Simulation summary

| compound | space group | theory | alloy formation enthalpy from the P3m1 parent compounds InAl2PSb2 and InAl2AsSb2 [meV per atom] |
|---|---|---|---|
| In2Al4AsPSb4 | Cm | MS0 | -0.387 |